non-crystalline SiO2 with 4.1 surface OH groups per square nanometer, reaction O-[C4H12NSi]* + HfCl4 → O-HfCl3* + [C4H12NSi]Cl at a full inhibitor layer of bis(dimethylamino)dimethylsilane (bound by SiMe2(NMe2)2 + H* → SiC4H12N* + C2H7N; 2.1 per nm²), less one molecule per cell,, 1.45 nm² supercell / r²SCAN+rVV10 (remark: one patch of a glass that a learned potential made; the reference layer relaxed to a lower form; the slab has a lower form) / Bader charge of the reacting O atom at the transition state -1.53 e / Bader charge of the reacting Si atom at the transition state 2.86 e / Bader charge of the reacting Hf atom at the transition state 2.52 e / Bader charge of the reacting Cl atom at the transition state -0.68 e